Calculated properties

Within transition-state theory on ωB97M-V//r2SCAN+rVV10, the reaction O-Si(SiCl3)Cl2* + H2O → O-Si(SiCl3)Cl(OH)* + HCl (co-reactant's ligand exchange; following O-H* + Si2Cl6 → O-Si(SiCl3)Cl2* + HCl; the grafted Si is bonded to one O of the surface; SiCl3 = trichlorosilyl) on amorphous InGaZnO₄ with a surface OH concentration of 6.9 per nm² (cell cross-section 1.16 nm² parallel to the surface) (remark: r2SCAN+rVV10 missed its lab check on barriers; one patch of a glass that a learned potential made) is found to have a log10(k/s⁻¹) from an intermediate at 300 °C of 5.9 and a log10(k/s⁻¹) from an intermediate at 400 °C of 7.0. Within HSE06, vanadium (V, which isn't a vacancy) on Cd's site in zinc-blende CdTe in F-43m is found to have a d_min(V–Te), q = +1 of 2.69 angstrom, a displacement of V from the lattice site in charge state +1 of 0.07 angstrom, a d_min(V–Te), q = 0 of 2.76 angstrom and a displacement of V from the lattice site in charge state 0 of 0.11 angstrom. Within rev-vdW-DF2, the dissociation of adsorbed Al(CH₃)₂Cl₂ into adsorbed Al(CH₃)Cl₂ and CH₃ on the Al-terminated RuAl(100) surface (remark: this method missed its lab check) is found to have a transition-state energy relative to the adsorbed reactant of 0.39 eV. A surface Ga atom (bonded to 3 As; 0.7 Å below the surface's top heavy atom; one of 6 alike) of bare GaAs(110) was studied in HSE06 ΔSCF on r2SCAN+rVV10 geometries (remark: its calibration, in a metal, may not carry over), where its Ga 2p3/2 ionization potential (IP, relative to vacuum, aligned to one experimental line) equals 1122.17 eV. An O atom (neighbours Ga at 1.85 Å (which has 3 O), Ga at 1.89 Å (4 O), Zn at 1.93 Å (4 O); 3.13 Å from the defect) at an O vacancy (charge +1; the missing O was bonded to 2 Ga and 1 Zn; nearest metals Ga at 1.9 Å, Ga at 1.9 Å, Ga at 3.5 Å, Ga at 3.6 Å and Zn at 3.6 Å) in amorphous Ga-Zn oxide (Ga:Zn = 1:1) was studied in r2SCAN (remark: a learned potential made the glass; the structure isn't a minimum in HSE06; this form is never the stable one in HSE06), where its l = 0 component of the spin population in the atom's PAW augmentation sphere equals 0.005 electrons and its atomic p spin population (PAW sphere) equals 0.059 electrons. the reaction cyclo[C(CHCH3)CHCHCHCHCH]* → cyclo[C(CHCH2)CHCHCHCHCH]* + H* on Ru(0001) precovered with 2.0 CN per nm² (1.02 nm² of surface per periodic cell) was studied in rev-vdW-DF2, where its length of the breaking C-H bond in the transition state equals 1.55 angstrom, its magnitude of the imaginary frequency at the transition state in the rigid-slab approximation equals 924 1/cm, its q_ads(TS), net Bader charge equals -0.41 e and its E_ZPE(TS) − E_ZPE(IS) equals -0.14 eV. Within RPBE-D3//r2SCAN+rVV10, adsorption of HCl on bare hexagonal La₂O₃(0001) (adsorbed as the whole molecule, 0.83 per square nanometre) (remark: not checked against measurements; at best metastable, as a reacted form is lower in r2SCAN+rVV10) is found to have a binding energy to the surface (negative if bound) of -0.16 eV. An O atom (bonded to 3 In and 1 Zn at 1.94 to 2.33 Å) in amorphous 3:1:2 indium-gallium-zinc oxide (non-defective cell, melt-quench realization 1) was studied in LAK on r2SCAN geometries (remark: such values missed their lab check; a learned potential made the glass), where its nuclear quadrupole coupling constant C_Q of ¹⁷O equals 1.64 MHz. Within r2SCAN, an O atom (bonded to 1 In and 2 Ga; 2.77 Å from the defect) at interstitial H (charge -1; as a hydroxyl; nearest metals Ga at 2.3 Å, Ga at 2.4 Å, Ga at 2.5 Å, In at 2.5 Å and In at 2.8 Å) in amorphous 2:3:1 indium-gallium-zinc oxide (remark: such values missed their lab check; a learned potential made the glass; it may ionize in a larger cell; metals trap two of the electrons, and in HSE06 such forms are almost never as stable as charge +1) is found to have a nuclear quadrupole coupling constant C_Q of ¹⁷O of 4.78 MHz and an asymmetry parameter of the nuclear quadrupole interaction of 0.26. Within PBEsol, the band of the rock of CH3 bonded to C (mixed with the rock of CH3 bonded to N; the highest in wavenumber of 3 such; 3 modes per cell) at the reacting site after the step N-H* + Hf(NEtMe)4 → N-Hf(NEtMe)3* + HNEtMe on AlN(10-10), with one NH2 on each top Al and one H on each top N (0.9 nm² cell) (remark: not checked against measurements; the product may have lower forms; rough, from few k-points) is found to have an IIR per cell (in-plane, x + y) of 84 km/mol. The reaction O-H* + Ru(tmm)(CO)3 → O-Ru(CO)3(tmm·H)* (Ru(tmm)(CO)3 = tricarbonyl(trimethylenemethane)ruthenium) at a full inhibitor layer of bis(dimethylamino)dimethylsilane (bound by SiMe2(NMe2)2 + H* → SiC4H12N* + C2H7N; 2.0 per nm²), less one molecule per cell, on OH-terminated amorphous TiO₂ (4.1 OH nm⁻²) (cell footprint 1.46 nm²) was studied in rev-vdW-DF2//r2SCAN+rVV10 (remark: not checked against measurements; one patch of a glass that a learned potential made), where its apparent activation energy relative to the separated reactants equals 0.48 eV, its activation energy from the adsorbed state equals 1.09 eV, its TS energy on the inhibited surface relative to that on the uninhibited surface, each at its best site equals 0.13 eV and its ΔEr for forming the adsorbed products from the non-interacting reactants equals -0.61 eV. vtms adsorbed on Cu(111) (vtms: vinyltrimethylsilane, SiC5H12) was studied in rev-vdW-DF2, where its closest C(ads)–Cu(surf) contact equals 2.21 angstrom, its C–C bond length in the adsorbate equals 1.39 angstrom and its longest carbon-silicon bond length in the adsorbate equals 1.89 angstrom. gaseous Ru(allyl)Cl(CO)2 (name: (allyl)dicarbonylchlororuthenium) was studied in binary-encounter-Bethe (BEB) theory on Hartree-Fock orbitals with an ωB97M-V threshold (remark: not checked against measurements; Hartree-Fock's electronic state may differ from DFT's), where its total cross section for ionization by electron impact at 10 eV equals 0.185 Å², its total cross section for ionization by electron impact at 12 eV equals 0.884 Å², its total cross section for ionization by electron impact at 15 eV equals 2.80 Å², its total cross section for ionization by electron impact at 20 eV equals 6.47 Å², its total cross section for ionization by electron impact at 30 eV equals 12.7 Å² and its total cross section for ionization by electron impact at 50 eV equals 18.3 Å². gaseous Ru(OSi(NH2)3)(dmpd) (dmpd: 2,4-dimethylpentadienyl) was studied in ωB97X-D3(BJ), where its total dipole moment equals 3.11 D. tetragonal (P42/nmc) Hf0.5Zr0.5O2 with La on 6.25% of the cation sites and Ta on 6.25% of the cation sites (clamped to the polar phase's (001) plane at 0% biaxial strain, in its own lowest orientation, one quasi-random Hf14Zr14La2Ta2O64 cell) was studied in r2SCAN+rVV10 (remark: the tetragonal cell is distorted, and is tetragonal only on average), where its cell volume per cation equals 34.17 Å^3 and its half the trace of the in-plane stress tensor (tensile positive) equals -0.3 GPa. SiH₄* + Cl* → SiH₃* + HCl* on the Si-terminated (101̄1) surface of hexagonal MoSi₂ was studied in optB88-vdW//rev-vdW-DF2 (remark: the same calculation in rev-vdW-DF2 missed its lab check), where its reaction barrier referenced to the separately adsorbed reactants equals 1.86 eV.